Compound  Symmetry  Method  Formation energy [eV/atom]
orthorhombic MnVBO4  Pnma, orthorhombic  r2SCAN+U  -2.43
orthorhombic NiW2O7  Pnma, orthorhombic  r2SCAN+U+rVV10  -2.00